Simulation summary

Within r²SCAN, Si substituting for P (site 5 of 5) in In4Al2P5Sb [P1] (1 in 10) is found to have a cell length a of 4.162 angstrom, a b-axis lattice constant of 7.136 angstrom, a lattice parameter c of 11.07 angstrom, a mean dopant–neighbour distance over the 4 closest atoms of 2.548 angstrom and a relative change in volume per atom of 0.559 %.